When orthorhombic La1 Lu1 Ni2 O6 (Imm2) (in the ferromagnetic phase) is calculated with DFT (PBE), the density of states N(E) averaged over approximately E_F ± 0.2 eV is 0.163 states/eV per atom, the degree of spin polarisation around E_F is 30.22 % and the max. atomic spin moment m_s is 0.822 μ_B. When tetragonal As4 C1 Hf4 (I4/mmm) is calculated with DFT (PBE) (remark: doubtful), the density of states N(E) averaged over approximately E_F ± 0.2 eV is 0.177 states/eV per atom. We ran AM05 on Cu2PI (R-3m) (on the lattice of Mn2PI) and found that its density of states N(E) averaged over approximately E_F ± 0.2 eV is 0.526 states/eV per atom and its Fermi velocity averaged over the Fermi surface is 6.611 10⁵ m/s. We ran DFT (LDA) on orthorhombic Ge1 Sn1 (Fmmm) and found that its density of states N(E) averaged over approximately E_F ± 0.2 eV is 0.387 states/eV per atom and its Fermi velocity averaged over the Fermi surface is 8.975 10⁵ m/s.